Calculated properties

Task: estimate the PET-MAD-S 1.6 (machine-learned potential) result for Ca3Cu2 (P-3m1).
Answer: E_form 0.03 eV per atom

Task: estimate the DFT-PBEsol result for MoW3N4 (Amm2).
Answer: elastic Debye temperature θ_D 537.2 K

Q: What does DFT-r2SCAN give for LaLu4AgS8 (R3m)?
A: The volume per atom is 25.4 A^3/atom.

Q: What does PBEsol+D3(BJ) give for wurtzite cadmium(II) selenide (biaxially strained by -1% in the (10-10) plane)?
A: The strain energy per atom is 1.159 meV/atom and the mean in-plane stress (negative in compression) is -0.655 GPa.

Task: estimate the DFT-PBEsol result for Ba3SiO (Imma) (under 4.5 GPa).
Answer: volume per atom 27.0 A^3/atom

Task: estimate the HISS result for TaVPt2Al2 (P-4m2).
Answer: volume per atom 17.3 A^3/atom

Q: What does SevenNet-l3i5 (machine-learned potential) give for WCu5Al4 (P4/mmm) (remark: doubtful: it relaxed to a cell whose proportions differ from the given one's by over 8%)?
A: The shear modulus (VRH average) is 19.38 GPa, the aggregate Young's modulus Y (VRH) is 55.39 GPa, the C11 is 151.0 GPa, the C12 is 108.3 GPa, the C13 is 130.4 GPa and the C33 is 141.0 GPa.

Q: What does DFT-HSE06 give for CsK3Cl4 (Cmmm) (biaxially strained by +1.5% in the (010) plane) (remark: without LO-TO splitting)?
A: The highest Γ-point phonon frequency is 152 cm-1.

Task: estimate the r2SCAN+rVV10 result for KHSe (I4mm).
Answer: harmonic average of the effective mass of holes over crystal directions 0.971 m_0

Q: What does DFT-r2SCAN give for InAl3N4 (Pm) (biaxially strained by -1% in the (010) plane)?
A: The strain energy per atom is 2.983 meV/atom and the mean in-plane stress (negative in compression) is -3.922 GPa.

Task: estimate the revTPSS result for PbAl2S4 (I422).
Answer: E_form -0.98 eV per atom

Task: estimate the HSE06+D3 result for VNbO5 (P4/nmm) (remark: doubtful: two programs disagree under rVV10).
Answer: lattice constant c 4.235 Å

Q: What does optB88-vdW give for SrS3 (P-421m)?
A: The harmonic average of the effective mass of holes over crystal directions is 1.196 m_0.

Task: estimate the DFT-r2SCAN result for Hf3TiSn8 (P422).
Answer: D_calc 8.412 g/cm^3, nearest-neighbor distance averaged over all atoms 2.936 Å, unit-cell edge length a 7.100 Å, lattice constant c 6.003 Å, mean Hf–neighbor distance (10 nearest neighbors) 2.988 Å and mean Ti–neighbor distance (10 nearest neighbors) 2.937 Å

Task: estimate the DFT-PBEsol result for Hf3TaPd2Sb6 (Fmm2).
Answer: electronic density of states near the Fermi level (within about 0.4 eV) 0.545 states/eV per atom, shear modulus (VRH average) 42.21 GPa, aggregate Young's modulus Y (VRH) 113.4 GPa, highest zone-center phonon frequency of the computed cell 203.4 cm-1, mixing energy relative to Ta2PdSb3 and Hf2PdSb3 in the P-4m2 structure 3.425 meV/atom and ν_VRH 0.344

Task: estimate the DFT (LDA) result for SnVS3Se (P3m1) (on the lattice of SnTaS3Se).
Answer: magnetic moment per atom 0.18 Bohr magnetons per atom